| Formula | Space group | System | Theory | Remark | Result |
|---|---|---|---|---|---|
| GaAl₃N₄ | Cm, #8 | neutral N vacancy defect (VN) (site 1 of 4), (001) biaxial strain ε = -2.25% ({10-11} in hexagonal indices), 32-atom cell, elemental reference states | PBEsol | - | formation energy E_f 5.74 eV |
| bcc chromium | - | (001) face, 12.7 Å thick film | vdW-DF2 | doubtful | electronic density of states near the Fermi level (within about 0.2 eV) 0.527 states/eV per atom; spin polarization around the Fermi energy 12.80 %; maximum site-projected spin moment 2.631 μB |